First-principles data

Within transition-state theory on optB88-vdW//r2SCAN+rVV10 (no better than guessing on published processes), the initial uptake of bis(cyclopentadienyl)ruthenium after the inhibitor 3-hexyne (100 Pa; a full layer wherever it stays) on pristine TiN(100) compared to amorphous Si₃N₄ bearing NH₂ (4.3 nm⁻²) and NH (4.3 nm⁻²) (precursor at 10 Pa) (remark: r2SCAN+rVV10 missed its lab check on sticking probabilities; first steps on ideal surfaces, not a film's selectivity; one patch of a glass that a learned potential made; the slab has a lower form; this approach missed its lab check on selectivity; uptake on TiN(100) is rough) is found to have a log10(rate on TiN(100) / rate on Si₃N₄) at 150 °C of -7.3, a log10(rate on TiN(100) / rate on Si₃N₄) at 250 °C of -5.7 and a log10(rate on TiN(100) / rate on Si₃N₄) at 350 °C of -4.6.